{"formula": "Mg₅ZnO₆", "sg": "Cmmm, No. 65", "xc": "BLYP", "remark": "doubtful: it includes the strain energy of another functional's geometry", "energy of formation [eV/atom]": -2.7}
{"formula": "MoVS4", "sg": "P-6m2", "case": "at 1 GPa", "xc": "rev-vdW-DF2", "net moment [μB/atom]": 0.1}
{"formula": "MgZnSn₂O₆", "sg": "R3, No. 146", "xc": "LDA", "elastic Debye temperature [K]": 495.6}
{"formula": "CoPt₂Cu", "sg": "P6̄m2, No. 187", "xc": "PBE", "net moment [μB/atom]": 0.6}
{"formula": "SbAlPAs", "sg": "Pmm2, No. 25", "xc": "PBE", "volume [Å³/atom]": 27}
{"formula": "InScN₂", "sg": "Pna2₁, No. 33", "xc": "PET-OMAD-S (machine-learned potential)", "volume [Å³/atom]": 15}
{"formula": "Cs₂NaBr₃", "sg": "P3̄m1, No. 164", "xc": "PET-MAD-S 1.6 (machine-learned potential)", "shear modulus (Hill average) [GPa]": 5.77, "Young's modulus (Hill average) [GPa]": 15.31, "elastic constant C11 [GPa]": 18.64, "elastic constant C12 [GPa]": 10.36, "elastic constant C13 [GPa]": 13.17, "elastic constant C33 [GPa]": 26.43}
{"formula": "Al₂PSb", "sg": "R3m, No. 160", "case": "(112̄0) in-plane biaxial strain of -2.4%", "xc": "PBEsol", "lowest optical phonon at the zone centre (negative if imaginary) [cm⁻¹]": 59.48}
{"formula": "ScBiMn₂O₆", "sg": "R3, No. 146", "case": "+3.6% uniaxial strain parallel to [0001]", "xc": "MACE-MPA-0 (machine-learned potential)", "volume [Å³/atom]": 13}
{"formula": "W₃Re", "sg": "Immm, No. 71", "case": "-1.6% uniaxial strain parallel to [010]", "xc": "PBEsol", "density of states within about 0.2 eV of the Fermi level [states/eV per atom]": 0.630, "mean Fermi velocity [10⁵ m/s]": 6.330, "energy relative to the unstrained cell [meV/atom]": 5.170, "uniaxial stress, positive in tension [GPa]": -6.509}
{"formula": "Nb₄SeTe₇", "sg": "Pm, No. 6", "xc": "PBE+D3(BJ)", "energy of formation [eV/atom]": -0.5}
{"formula": "cubic perovskite BaTiO₃", "xc": "LDA", "energy relative to the R3m structure [meV/atom]": 2.05}